Computed values

[GGA-PBEsol] monoclinic FeNi in C2: closest atom–atom distance = 2.453 angstrom
[r²SCAN] W2MoGe2Si4 in C2/m: closest atom–atom distance = 2.569 angstrom
[GGA-PBE] monoclinic Ti₂N₂O in Cc: closest atom–atom distance = 1.859 angstrom
[GGA-PBEsol] monoclinic Ti₂W₃NbC₆ in C2/m: closest atom–atom distance = 2.144 angstrom
[GGA-PBE] Hf2Zr4C3N3 in C2/m: closest atom–atom distance = 2.258 angstrom
[GGA-PBE] monoclinic NiPtCo in P2/m: closest atom–atom distance = 2.531 angstrom
[GGA-PBE] In3AlGaN2As3 in Cm: closest atom–atom distance = 1.897 angstrom
[GGA-PBE] WMoSi4 in C2/m: closest atom–atom distance = 2.603 angstrom
[GGA-PBEsol] Cd2ZnS3 in C2: closest atom–atom distance = 2.330 angstrom
[GGA-PBEsol] monoclinic CoRuSi₄ in C2/m: closest atom–atom distance = 2.255 angstrom
[LDA] monoclinic ScYLa₂O₆ in Cm: closest atom–atom distance = 2.014 angstrom
[GGA-PBEsol] monoclinic SnAlY₂Si₂ in C2/m: closest atom–atom distance = 2.662 angstrom